Compound & Symmetry & System & Functional & Result \\
\hline
rhombohedral GaBAs$_{2}$ & No. 160 & neutral As$_{Ga}$ center, 28-atom cell, chemical potentials of the pure elements & r2SCAN meta-GGA & E$_{f}$ 2.38 eV \\
CoP & Pnma & (100) surface, 7.5 Å film & DFT (PBEsol) & N(E) within ~0.2 eV of E$_{F}$ 0.621 states/eV per atom \\